First-principles data

We ran r²SCAN on Na6Sn2S7 (C2/c) and found that its mean Bader basin volume V_Bader of Na is 10.4 Å3, its mean Bader basin volume V_Bader of Sn is 18.1 Å3 and its mean Bader basin volume V_Bader of S is 38.6 Å3.

When RhBiSb (P21/c) is calculated with r²SCAN, the 4d orbital population per Rh atom (occupied states) is 8.4, the mean energy of the filled rhodium 4d states measured from the Fermi level is -2.82 eV, the 6s orbital population per Bi atom (occupied states) is 1.8, the mean energy of the filled bismuth 6s states measured from the Fermi level is -11.27 eV, the 6p orbital population per Bi atom (occupied states) is 3.1 and the mean energy of the filled bismuth 6p states measured from the Fermi level is -3.22 eV.

When K2CaCu6O2(AsO4)4 (C2) is calculated with r²SCAN+U, the average K Bader charge is 0.89 e, the average Ca Bader charge is 1.67 e, the average Cu Bader charge is 1.24 e, the average As Bader charge is 2.79 e and the average O Bader charge is -1.23 e.

When V6FeCo (Pm-3) is calculated with r²SCAN, the cell volume per atom is 12 A^3/atom.

When InHf2(PO4)3 (R-3c) is calculated with r²SCAN, the single-crystal elastic constant C11 is 181 GPa, the single-crystal elastic constant C12 is 90.2 GPa, the single-crystal elastic constant C13 is 110 GPa, the single-crystal elastic constant C33 is 200 GPa, the single-crystal elastic constant C44 is 80.6 GPa and the single-crystal elastic constant C14 is -14.5 GPa.

When Ni5Al6 (Immm) is calculated with r²SCAN (remark: metallic, and in good metals electrons carry most of the heat), the Pugh ratio (K/G) is 1.90, the longitudinal sound velocity is 7.00 km/s, the transverse sound velocity is 3.89 km/s, the average speed of sound is 4.34 km/s, the Debye temp. is 556 K and the minimum lattice thermal conductivity κ_min is 1.5 W/(m·K).

We ran r²SCAN on Sc2CoNi (P4/mmm) and found that its mean Bader basin volume V_Bader of Sc is 10.8 Å3, its mean Bader basin volume V_Bader of Co is 20.3 Å3 and its mean Bader basin volume V_Bader of Ni is 20.5 Å3.

We ran r²SCAN+rVV10 on ZrSeS (P3m1) and found that its energy separation between the two highest valence bands is 0.00 eV.